Calculated properties

optB86b-vdW predicts that MgCdCu3Ga (space group P63mc) (remark: doubtful: it includes the strain energy of another functional's geometry) has an energy of mixing from Mg2Cu3Ga and Cd2Cu3Ga in the P63/mmc structure of -19.31 meV/atom.